{"compound": "luzonite Ga3AlAs4", "space_group": "P-43m", "system": "Si substituting for Al, ordered phase of the alloy", "method": "r2SCAN", "Bader charge of the Si atom (defect charge +1) [e]": 1.19}
{"compound": "orthorhombic MgZnO2", "space_group": "Pmc2_1", "system": "Si substituting for Zn, ordered phase of the alloy", "method": "r2SCAN", "Bader charge of the Si atom (defect charge +2) [e]": 3.30}